{"compound": "fcc Rh(100) slab with one Ta adsorbate atom per surface supercell", "system": "simulation cell covering 116 Å² of surface", "method": "DFT-r2SCAN", "mean Rh-Ta bond length between added atoms and substrate [Å]": 2.59}